KCuF5 [Immm] | DFT (r2SCAN) (remark: has imaginary modes) | largest imaginary phonon frequency -26 cm⁻¹ | largest phonon frequency in the Brillouin zone 694 cm⁻¹ | highest Γ-point LO phonon wavenumber 688 cm⁻¹
NpO2 [Fm-3m] | DFT (r2SCAN) (remark: has imaginary modes) | largest imaginary phonon frequency -277 cm⁻¹ | largest phonon frequency in the Brillouin zone 583 cm⁻¹ | highest Γ-point LO phonon wavenumber 553 cm⁻¹; vs measured: zone-centre LO phonon = 568 cm⁻¹ (1LO Raman band, Raman spectroscopy)
Sr3AsN [Imma] | r2SCAN+rVV10 (remark: has imaginary modes) | largest imaginary phonon frequency -38 cm⁻¹ | largest phonon frequency in the Brillouin zone 438 cm⁻¹ | highest Γ-point LO phonon wavenumber 427 cm⁻¹
Sr2ScZrO6 [C2/m] | DFT (r2SCAN) (remark: has imaginary modes) | largest imaginary phonon frequency -68 cm⁻¹